DFT results

According to MACE-MPA-0 (machine-learned potential), IrNi2Ge2Si (P4mm) has a Hill-averaged shear modulus G_H of 37.22 GPa, a Hill-averaged Young's modulus of 102.2 GPa, an elastic constant C11 of 164.5 GPa, an elastic constant C12 of 111.6 GPa, an elastic constant C13 of 110.5 GPa and an elastic constant C33 of 227.1 GPa.
According to HISS, the (010) surface of K2ZrF6 (C2/c) (11.4 Å film) has an electron affinity χ of 0.56 eV.